We ran r2SCAN+rVV10 on the band of the O-H stretch of weakly hydrogen-bonded OH bonded to Hf (one mode per cell) at the reacting site before the step O-Hf(C5H5)(OH)2* + H2O → O-Hf(OH)3* + CpH (earlier: HfCp(NMe2)3 binds at O-H and loses NMe2 as HNMe2, then H2O replaces the grafted group's NMe2 with OH, releasing HNMe2 (twice)) on OH-terminated α-cristobalite SiO₂(101) with 4.9 single Si-OH groups per nm² (computational cell 1.6 nm² in area) and found that its mean length of the stretching bonds is 0.968 Å, its Cartesian force constant between the bond's two atoms (along the bond) is 47.1 eV/Å² and its hydrogen-bond length from H to O is 2.26 Å.
When an O vacancy near the interface of Hf₀.₅Zr₀.₅O₂ on SiO₂ on Si(001) (lower Si(001)/a-SiO₂ interface (interface 4), 1.3 Å into the a-SiO₂, site bonded to 2 Si) is calculated with HSE06 (remark: one site in one model; this method missed its lab check), the effective correlation energy U (charge +1) is -1.15 eV.
When an In atom (neighbours O at 2.13, 2.15, 2.16 and 2.32 Å; H at 1.75 Å; nearest metal Ga at 3.00 Å; 1.75 Å from the defect) at an O vacancy holding one H (charge -1; as H on metal; the missing O was bonded to 1 In, 1 Ga and 1 Zn; nearest metals Ga at 1.5 Å, Zn at 1.7 Å, In at 2.3 Å, Zn at 3.0 Å and Zn at 3.3 Å) in reduced-density amorphous InGaZnO₄ (ρ = 5.24 g cm⁻³) is calculated with HSE06 on r2SCAN geometries (remark: such values missed their lab check, which had only other elements; a learned potential made the glass; it may ionize in a larger cell; metals trap two of the electrons, and in HSE06 such forms are almost never as stable as charge +1), the quadrupole coupling C_Q of ¹¹⁵In is -218 MHz and the field-gradient asymmetry η is 0.42.
We ran PBEsol on the band of the rock of CH3 bonded to Si (mixed with the antisymmetric Si-C stretch of CH3 bonded to Si; the 3rd highest in wavenumber of 3 such; 2 modes per cell) at the reacting site before the step O-SiMe3* + Al2Me6 → O-Al2Me5* + SiMe4 (earlier: SiMe3(NMe2) binds at O-H and loses NMe2 as HNMe2) on hydroxylated α-Al₂O₃(0001) with a bridging OH density of 15.3 nm⁻² (computational cell 1.4 nm² in area) (remark: not checked against measurements) and found that its infrared intensity (per cell, field normal to the surface) is 3.8 km/mol.
When one impact of a neutral 75 eV Ar atom on Cl-terminated Si(100)-(2×1) (one Cl per dimer atom) (perpendicular impact 0.1 Å from the topmost atom (Cl), trajectory 0.10 Å from Cl at +1.9 Å relative to the top and 0.67 Å from Si at the top, substrate T = 0 K) is calculated with r2SCAN molecular dynamics (remark: the slab is thin for this impact; one trajectory, not a mean), the greatest depth of the Ar (below the host's highest atom, negative above it) is -2.70 Å.
When an O vacancy with added N near the interface of amorphous Al2O3 on amorphous InGaZnO4 (0.6 Å into the amorphous Al2O3 from interface 1) is calculated with r2SCAN (remark: one site in one model; the passivant doesn't stay bonded at the defect; includes a wider rearrangement of the stack; its depth differs with its charge; the same calculation in HSE06 missed its lab check), the transition level above valence band of amorphous InGaZnO4 (+4/-1) is 1.04 eV.
We ran binary-encounter-Bethe (BEB) theory on G0W0 levels//ωB97X-D3(BJ) on gaseous MeCH=NH (name: ethanimine) (remark: this method missed its lab check) and found that its peak total electron-impact ionization cross section is 7.65 Å².
When vanadium (V, which isn't a vacancy) on Y's site in cubic Y2O3 (Ia-3) (on the Y site with 6 O neighbours at a mean 2.28 Å, net spin 2 μB at charge 0 and 3 μB at charge -1) is calculated with r2SCAN (remark: such values missed their lab check), the relaxation energy (charge 0, from the geometry of charge -1) is 1.18 eV, the Huang Rhys factor (charge 0, from the geometry of charge -1) is 21, the effective phonon energy (charge 0, along the 0/-1 configuration coordinate) is 52 meV, the relaxation energy (charge -1, from the geometry of charge 0) is 1.13 eV, the Huang Rhys factor (charge -1, from the geometry of charge 0) is 22 and the effective phonon energy (charge -1, along the 0/-1 configuration coordinate) is 46 meV.
When an intermediate of the gas-phase ligand exchange Mo((CH3)3CN)2(N(CH3)2)2 + BH3 → MoH((CH3)3CN)2(N(CH3)2) + BH2N(CH3)2 (S = 0, new bonds formed and old bonds not yet broken) is calculated with ωB97M-V//ωB97X-D3(BJ) (remark: not checked against measurements), the enthalpy at 298 K relative to the separated reactants is -163.7 kJ/mol.
When a free-standing 1.03 nm diameter [10-10] nanowire of Pt-Al compound Pt₂Al₃ (P3̄m1) (wire stoichiometry Al₂₂Pt₁₆, 38 atoms in the 1D unit cell, temperature 300 K, axial current flow) is calculated with PBEsol on rescaled r2SCAN geometries (remark: not checked against measurements), the ballistic conductance (Fermi level shifted by -0.2 eV) is 4.16 G₀, the ballistic conductance (Fermi level shifted by -0.1 eV) is 4.88 G₀, the ballistic conductance (Fermi level shifted by +0.1 eV) is 4.69 G₀ and the ballistic conductance (Fermi level shifted by +0.2 eV) is 4.25 G₀.
When the oxidation by aqueous H₂O₂ of the Si–Si bond in silicon modeled as a Si(SiH₃)(OH)₂–SiH₃ cluster (multistep oxidation, 1 extra explicit water, 1 M etchant) is calculated with r2SCAN-D4/SMD//B3LYP-D4 (remark: this method missed its lab check), the Gibbs energy of the reactant complex relative to the separated reactants (25 °C) is 18.0 kJ/mol, the Gibbs energy of the first transition state relative to the separated reactants (Si-O forms and 2 H transfers, 25 °C) is 91.2 kJ/mol, the Gibbs energy of the intermediate relative to the separated reactants (adduct, 25 °C) is 55.9 kJ/mol, the Gibbs energy of the second transition state relative to the separated reactants (Si-O forms, Si-Si breaks, O-O breaks and H transfer, 25 °C) is 43.4 kJ/mol and the Gibbs energy of the product complex relative to the separated reactants (25 °C) is -526.0 kJ/mol.
When an interstitial P atom (Pᵢ) in baddeleyite-type HfO₂ (defect charge of +3) is calculated with PBEsol, the distance from P to O (the nearest O) is 1.60 Å, the stretching force constant between P and O (the nearest O) is 24.1 eV/Å², the distance from P to O (the 2nd to 3rd nearest O) is 1.63 Å, the stretching force constant between P and O (the 2nd to 3rd nearest O) is 18.3 eV/Å², the distance from P to Hf (the nearest Hf) is 2.43 Å and the stretching force constant between P and Hf (the nearest Hf) is 16.9 eV/Å².